Computed values

[HSE06] Rb2Na2MgZn3As4 [Fmm2]: formation energy referenced to the P4mm phases of RbNaMg2As2 and RbNaZn2As2 = -1.879 meV atom⁻¹